{"formula": "TiMo", "sg": "Pmmn", "case": "(010) surface, 4.7 Å film", "xc": "PBEsol", "specific surface energy [J/m^2]": 2.70}
{"formula": "Cd1 Pb3 Sn2 Te6", "sg": "Pm", "case": "neutral V_Te (next to 2 Cd, 2 Pb and 2 Sn), 24-atom cell, from the pure elements", "xc": "PET-MAD-S 1.6 (machine-learned potential)", "formation energy E_f [eV]": 2.09}